| Crystal | Space group | Case | Method | Result |
|---|---|---|---|---|
| ZnSn2O3 | - | sheet | LDA | mean electron mass 0.51 electron masses |
| tetragonal Gd2Pd2Pb | P4/mbm | - | PBE+U | largest spin moment on one atom 6.950 μB |